- bare Mo(110), Mo(CO)6 adsorbed on a full inhibitor layer of ethanol (bound by EtOH → C2H5O* + ½ H2; 5.9 per nm²), less one molecule per cell,, 1.54 nm² cell: transition-state theory on optB88-vdW//r2SCAN+rVV10 (remark: not checked against measurements; the adsorbed molecule has taken so much charge that it has all but reacted; the inhibitors move aside, over an unknown barrier; the reference layer relaxed to a lower form; with estimated vibrations) Arrhenius activation energy Ea,des for desorption of the intact molecule, T = 250 °C 2.87 eV, log10 of the rate coefficient for molecular desorption in s⁻¹ at 150 °C -13.6, log10 of the rate coefficient for molecular desorption in s⁻¹ at 250 °C -7.1, log10 of the rate coefficient for molecular desorption in s⁻¹ at 350 °C -2.7
- bare tungsten(110), Mo(CO)6 adsorbed on a full inhibitor layer of N,N-dimethylaniline (bound by PhNMe2 → C8H10N* + ½ H2; 2.0 per nm²), less one molecule per cell,, 1.48 nm² cell: transition-state theory on optB88-vdW//r2SCAN+rVV10 (remark: not checked against measurements; the adsorbed molecule has taken so much charge that it has all but reacted; with estimated vibrations) Arrhenius activation energy Ea,des for desorption of the intact molecule, T = 250 °C 4.54 eV, log10 of the rate coefficient for molecular desorption in s⁻¹ at 150 °C -34.5, log10 of the rate coefficient for molecular desorption in s⁻¹ at 250 °C -24.2, log10 of the rate coefficient for molecular desorption in s⁻¹ at 350 °C -17.2
- amorphous SiO₂ with a methylated surface, used as a model of SiOCH, having 2.8 Si-CH₃ and 1.4 OH per square nanometer, 1,2,4-triazole adsorbed, 1.45 nm² cell: transition-state theory on r2SCAN+rVV10 (remark: not checked against measurements; one patch of a glass that a learned potential made; the slab may have a lower form) Arrhenius activation energy Ea,des for desorption of the intact molecule, T = 250 °C 0.89 eV, log10 of the prefactor of molecular desorption in s⁻¹ at 250 °C 17.3, log10 of the rate coefficient for molecular desorption in s⁻¹ at 150 °C 6.6, log10 of the rate coefficient for molecular desorption in s⁻¹ at 250 °C 8.7, log10 of the rate coefficient for molecular desorption in s⁻¹ at 350 °C 10.0, log10 of the rate coefficient for molecular desorption in s⁻¹ at 450 °C 11.0
- amorphous Si₃N₄ surface with 4.3 NH₂ nm⁻² and 4.3 NH nm⁻², bis(tert-butylimido)bis(dimethylamido)molybdenum adsorbed, 2.33 nm² cell: transition-state theory on HSE06-D3(BJ)//r2SCAN+rVV10 (remark: not checked against measurements; one patch of a glass that a learned potential made; the slab has a lower form) Arrhenius activation energy Ea,des for desorption of the intact molecule, T = 250 °C 1.11 eV, log10 of the rate coefficient for molecular desorption in s⁻¹ at 150 °C 5.7, log10 of the rate coefficient for molecular desorption in s⁻¹ at 250 °C 8.3, log10 of the rate coefficient for molecular desorption in s⁻¹ at 350 °C 10.0, log10 of the rate coefficient for molecular desorption in s⁻¹ at 450 °C 11.2
- bare Ru(0001), bis(ethylcyclopentadienyl)ruthenium adsorbed on a full inhibitor layer of chlorotrimethylsilane (bound by SiMe3Cl → SiC3H8Cl* + ½ H2; 1.9 per nm²), less one molecule per cell,, 1.57 nm² cell: transition-state theory on optB88-vdW//r2SCAN+rVV10 (remark: not checked against measurements; the inhibitors move aside, over an unknown barrier; the reference layer relaxed to a lower form; with estimated vibrations) Arrhenius activation energy Ea,des for desorption of the intact molecule, T = 250 °C 1.67 eV, log10 of the rate coefficient for molecular desorption in s⁻¹ at 150 °C -1.4, log10 of the rate coefficient for molecular desorption in s⁻¹ at 250 °C 2.4, log10 of the rate coefficient for molecular desorption in s⁻¹ at 350 °C 5.0
- amorphous HfO₂ with 6.7 OH per 100 Å² of surface, (cyclopentadienyl)tris(dimethylamido)hafnium adsorbed on a full inhibitor layer of iodoethane (bound by EtI → C2H5* + I*; 1.7 per nm²), less one molecule per cell,, 1.19 nm² cell: transition-state theory on rev-vdW-DF2//r2SCAN+rVV10 (remark: not checked against measurements; one patch of a glass that a learned potential made; with estimated vibrations) Arrhenius activation energy Ea,des for desorption of the intact molecule, T = 250 °C 1.02 eV, log10 of the rate coefficient for molecular desorption in s⁻¹ at 150 °C 6.9, log10 of the rate coefficient for molecular desorption in s⁻¹ at 250 °C 9.3, log10 of the rate coefficient for molecular desorption in s⁻¹ at 350 °C 10.8
- amorphous Ta2O5 with 4.7 OH per nm², HfCl4 adsorbed, 1.27 nm² cell: transition-state theory on ωB97M-V//r2SCAN+rVV10 (remark: not checked against measurements; one patch of a glass that a learned potential made; the slab has a lower form) Arrhenius activation energy Ea,des for desorption of the intact molecule, T = 250 °C 2.25 eV, log10 of the rate coefficient for molecular desorption in s⁻¹ at 150 °C -8.9, log10 of the rate coefficient for molecular desorption in s⁻¹ at 250 °C -3.8, log10 of the rate coefficient for molecular desorption in s⁻¹ at 350 °C -0.3, log10 of the rate coefficient for molecular desorption in s⁻¹ at 450 °C 2.2
- amorphous Al₂O₃ with 7.2 OH per 100 Å² of surface, HfCl4 adsorbed on a full inhibitor layer of (dimethylamino)trimethylsilane (bound by SiMe3(NMe2) + H* → SiC3H9* + C2H7N; 2.7 per nm²), 1.11 nm² cell: transition-state theory on ωB97M-V//r2SCAN+rVV10 (remark: not checked against measurements; one patch of a glass that a learned potential made; the slab has a lower form; with estimated vibrations) Arrhenius activation energy Ea,des for desorption of the intact molecule, T = 250 °C 1.07 eV, log10 of the rate coefficient for molecular desorption in s⁻¹ at 150 °C 5.8, log10 of the rate coefficient for molecular desorption in s⁻¹ at 250 °C 8.2, log10 of the rate coefficient for molecular desorption in s⁻¹ at 350 °C 9.9
- TiN(111), with a full layer of O in the places of the next N, and H on one O in three, HfI4 adsorbed, 0.93 nm² cell: transition-state theory on r2SCAN+rVV10 (remark: not checked against measurements) Arrhenius activation energy Ea,des for desorption of the intact molecule, T = 250 °C 1.32 eV, log10 of the prefactor of molecular desorption in s⁻¹ at 250 °C 18.1, log10 of the rate coefficient for molecular desorption in s⁻¹ at 150 °C 2.3, log10 of the rate coefficient for molecular desorption in s⁻¹ at 250 °C 5.3, log10 of the rate coefficient for molecular desorption in s⁻¹ at 350 °C 7.4, log10 of the rate coefficient for molecular desorption in s⁻¹ at 450 °C 8.8
- bare copper(111), 1,2-ethanedithiol adsorbed, 0.88 nm² cell: transition-state theory on rev-vdW-DF2//r2SCAN+rVV10 (remark: this method missed its lab check on desorption) Arrhenius activation energy Ea,des for desorption of the intact molecule, T = 250 °C 0.85 eV, log10 of the rate coefficient for molecular desorption in s⁻¹ at 150 °C 7.0, log10 of the rate coefficient for molecular desorption in s⁻¹ at 250 °C 9.0, log10 of the rate coefficient for molecular desorption in s⁻¹ at 350 °C 10.3, log10 of the rate coefficient for molecular desorption in s⁻¹ at 450 °C 11.2